Calculations on RuAl2 [Fddd] with optB88-vdW (remark: doubtful: the gap is so narrow that the bands may be crossed or inverted) yield a calculated minimum direct band gap of 1.167 eV.
With PBE0, we obtain for Cs₃FH₂ [Cmcm] a calculated minimum direct band gap of 4.404 eV and an optical transition energy (median) of 12.62 eV.
Calculations on CaO₉Sr₂Ti₃ [Pm] with r2SCANh yield a calculated minimum direct band gap of 3.467 eV.
With LDA, we obtain for C₄H₁₂F₄O₂S₂Pb₂ [P1̄] (at 4.5 GPa) a calculated minimum direct band gap of 3.642 eV.
With rev-vdW-DF2, we obtain for indium selenide chloride [Pmmn] a calculated minimum direct band gap of 0.603 eV.
With PBE0, we obtain for alpha-lithium nitride (-2.4% biaxial strain in the (0001) plane) a calculated minimum direct band gap of 2.941 eV.
With GW (G0W0@HSE06), we obtain for MgPbSnTe₃ [Imm2] (+1% biaxial strain in the (100) plane) a calculated minimum direct band gap of 1.324 eV.
Calculations on ε-indium sulfide with LDA yield a calculated minimum direct band gap of 0.469 eV. Measurements on In2S3 (β, tetragonal, spinel type, I41/amd) find a smallest direct gap of 2.03 eV.
With GLLB-SC, we obtain for zinc aluminate spinel [Fd3̄m] (+3.6% biaxial strain in the (111) plane, other dimensions held) a calculated minimum direct band gap of 5.826 eV.
Calculations on C₅₂H₄₆Se₄ [P1̄] with HSE06+D3 yield a calculated minimum direct band gap of 2.721 eV.
Calculations on CdCuNaS₂ [P3m1] (at 6 GPa) with PBEsol yield a calculated minimum direct band gap of 0.385 eV.
With HSE06, we obtain for SrPb4Te2Se3 [Cm] a calculated minimum direct band gap of 1.593 eV.